| Formula | Case | Functional | Remark | QCC C_Q for In-115 [MHz] | Asymmetry parameter of the nuclear quadrupole interaction |
|---|---|---|---|---|---|
| a-InGaZnO4 cooled at a rate of 3 × 10¹² K/s | In atom (bonded to 6 O at 2.10 to 2.29 Å), defect-free, quenched sample 8 | r²SCAN | such values missed their lab check, which had only other elements; a learned potential made the glass | -261 | 0.31 |